First-principles data

ordered Sn₀.₅Ge₀.₅ (space group F4̄3m, no. 216) was studied in SevenNet-l3i5 (machine-learned potential), where its average volume per atom equals 28.9 A^3/atom.

4H-ZnS (started as P63mc) was studied in Stillinger-Weber (force field), where its bulk modulus B_0 equals 80 GPa. As measured, ZnS (phase not stated) has a bulk modulus of 77.6 GPa.

Ba3Mn2O8 (space group R-3m) (+0.5% uniaxial strain along [0001]) was studied in DFT-PBEsol (remark: doubtful), where its orientationally averaged effective hole mass (harmonic average) equals 4.505 m_0.

Within DFT (LDA), PbScPBr₂ (space group P6̄m2, no. 187) (at 3 GPa) (remark: without LO-TO splitting) is found to have a highest Γ-point phonon frequency of 443 cm^-1.